With r²SCAN0, we obtain for 3R-WS2 in R3m (-0.5% uniaxial strain along [11-20]) a calculated smallest direct gap of 3.131 eV. Experimentally, unstrained WS2 (3R, R3m) has a smallest direct gap of 2.06 eV (77 K, A exciton transition energy, exciton binding not added).
Calculations on orthorhombic Sc2GaN3 in Pmmm with SCAN0 yield a calculated smallest direct gap of 2.664 eV.